Computed values

Crystal & Symmetry & Method & Result \\
\hline
Ni5GeAs & No. 123 & PET-OMat-S (machine-learned potential) & isotropic shear modulus μ (Hill approximation) 67.82 GPa; Hill Young's modulus E_H 180.0 GPa; C11 237.6 GPa; C12 128.2 GPa; C13 150.8 GPa; C33 230.2 GPa \\
Ru2SiGe & P3m1 & PET-OMAD-S (machine-learned potential) & isotropic shear modulus μ (Hill approximation) 97.78 GPa; Hill Young's modulus E_H 257.6 GPa; highest phonon frequency at q = 0 for the cell used in the calculation 340.4 1/cm; energy per atom referenced to the P-3m1 atomic arrangement 7.034 meV atom⁻¹; Voigt-Reuss-Hill Poisson ratio ν_VRH 0.317; longitudinal acoustic velocity (polycrystalline average) 6.117 km s⁻¹ \\